First-principles data

Q: What does r²SCAN, of the electrons alone give for NaAuTe (Pmma, orthorhombic)?
A: The optical index n is 2.583.

Task: estimate the r2SCAN result for magnesium azide (Mg(N3)2) (Pnnm, orthorhombic).
Answer: optical dielectric constant 2.62, lowest optical phonon frequency at Γ 29 cm^-1 and highest zone-centre phonon wavenumber with the longitudinal-optical (LO) correction 2324 cm^-1

Q: What does PBEsol give for LiSc3O4 (Pm-3m, cubic)?
A: The ρ_calc is 4.20 g/cm³ and the density of states at the Fermi level is 0.20 per eV per atom.

Task: estimate the r2SCAN result for TbNi2Si6 (Cmcm, orthorhombic) (element: Ni).
Answer: mean screening shift of the Ni 2p3/2 core level 0.11 eV

Q: What does r2SCAN give for Cr3Ti2CN4 (R-3m, rhombohedral)?
A: The mean atomic volume is 9.3 Å³ per atom.

Q: What does r²SCAN+rVV10 give for ZrSe3 (Cmcm)?
A: The calculated band-gap energy is 0.56 eV.
As measured, ZrSe3 (ZrSe3 type, P21/m) has an optical gap of 1.25 eV.

Q: What does r2SCAN give for BeAl2S4 (I-42m, tetragonal)?
A: The thermal pressure coefficient at 300 K (r2SCAN) is 1.05 MPa/K and the thermoelastic relaxation strength Δ_TE (r²SCAN, T = 300 K) is 3.13 parts per thousand.

Q: What does r2SCAN give for ScCr3Se4S2 (P-1, triclinic)?
A: The total magnetic moment per atom is 0.90 Bohr magnetons per atom.

Q: What does PBEsol give for LuMgIn2 (P4/mmm)?
A: The mean atomic volume is 22.4 Å³ per atom.

Q: What does r²SCAN+rVV10 give for titanium nitride fluoride (TiNF) (P4/nmm, tetragonal)?
A: The ε(0) is 34.5.

Task: estimate the r²SCAN+rVV10 result for Mg2Zn2Ta2O9 (P-3c1).
Answer: formation energy per atom -2.74 eV/atom

Task: estimate the HSE06 result for Tl2FeIF4 (Amm2, orthorhombic).
Answer: calculated direct band gap 1.39 eV

Task: estimate the r²SCAN, averaged at 300 K result for Cd3ZnGe4O12 (R3).
Answer: mean hole effective mass m_h* 4.54 m_0

Q: What does r2SCAN give for ScRh6P4 (P-6, hexagonal)?
A: The width of the hyperbolic energy window is 0.00 eV, the C* value in CIELAB colour space is 4, the lightness L* is 76, the redness (a*) is -3, the CIE 1976 colour parameter b* is 1 and the minimum plasma frequency over polarization directions is 1.46 eV.

Task: estimate the PBEsol result for KPtSi (Pnma).
Answer: mean atomic volume 27.8 Å³ per atom

Task: estimate the r²SCAN+D4 result for AlTeBr3Cl4 (P-3, trigonal).
Answer: formation energy per atom -1.07 eV/atom